Computed values

transition-state theory on optB88-vdW//r²SCAN+rVV10 run on HfO₂(1̄11) (monoclinic, hydroxylated, terminal OH 2.3/nm², bridging OH 2.3/nm²), MoCl5 adsorbed on a full inhibitor layer of aniline (bound by aniline + OH* → C6H6N* + H2O; 4.6 per nm²), simulation cell cross-section 1.31 nm² (remark: not checked against measurements; with estimated vibrations) finished: Arrhenius activation energy of molecular desorption (400 °C) = 0.60 eV, log10 of the rate constant of molecular desorption in s⁻¹ (250 °C) = 10.7, log10 of the rate constant of molecular desorption in s⁻¹ (400 °C) = 12.0, log10 of the rate constant of molecular desorption in s⁻¹ (550 °C) = 12.8